Simulation summary

- 2H-tungsten(IV) sulfide [P63/mmc], two-dimensional (2D) nanosheet, N = 3 layers: r²SCAN+D3(BJ) energy of cleavage 0.49 J/m2
- 1T-stannic sulfide, two-dimensional (2D) nanosheet, N = 2 layers: MACE-MPA-0+D3(BJ) (machine-learned potential) energy of cleavage 0.33 J/m2
- tetragonal BiOBr [P4/nmm], sheet, 1 layer: r²SCAN+D3(BJ) energy of cleavage 0.31 J/m2
- platinum disulphide (PtS2) [P-3m1], two-dimensional (2D) nanosheet, N = 3 layers: PET-OMat-S+D3(BJ) (machine-learned potential) energy of cleavage 0.64 J/m2
- alpha-tin(II) oxide [P4/nmm], two-dimensional (2D) nanosheet, N = 2 layers: DFT-LDA energy of cleavage 0.61 J/m2
- Bi1 Sb1 Se2 Te1 [R3m], two-dimensional (2D) nanosheet, N = 2 layers: PET-OMAD-S+D3(BJ) (machine-learned potential) energy of cleavage 0.71 J/m2
- molybdenum dioxydibromide (MoO2Br2) [Cc], two-dimensional (2D) nanosheet, 1L: vdW-DF2 energy of cleavage 0.27 J/m2
- ordered TiCl1.5Br1.5 [Cm], two-dimensional (2D) nanosheet, 1L: PBE+D3(BJ) energy of cleavage 0.23 J/m2
- F8 Sn1 Ti1 [Cmmm], two-dimensional (2D) nanosheet, 1L: PBE+D3(BJ) energy of cleavage 0.28 J/m2
- β-gallium monosulfide [P63/mmc], two-dimensional (2D) nanosheet, N = 2 layers: r²SCAN+D3(BJ) energy of cleavage 0.27 J/m2
- ordered In0.5Ga0.5Se [Pm], two-dimensional (2D) nanosheet, 1L: PBE+D3(BJ) energy of cleavage 0.28 J/m2
- Cu2STe [P4mm], sheet, 2 layers: PBE+D3(BJ) energy of cleavage 0.87 J/m2